{"formula": "MgCu4Sn-type Ni4YMg", "xc": "r2SCAN", "atomic volume [Å³ per atom]": 13.9}